Calculated properties

RPBE predicts that diffusion of the interstitial H along the (011) twin boundary in MnP-type NiSi (remark: not checked against measurements) has an E$_{segr}$ vs the same defect in bulk NiSi (<0 = bound) of -0.11 eV.
RPBE+D4 predicts that diffusion of the Si vacancy along the coincidence interface of Pnma NiSi(010) with two sheets of graphene (4:21 surface unit cell match, twist angle 12.6°, graphene strain 2.4% and 1%) (remark: the same calculation in r2SCAN missed its lab check; an idealized interface; its dispersion energy is unsure) has an E$_{segr}$ vs the same defect in bulk NiSi (<0 = bound) of -1.42 eV.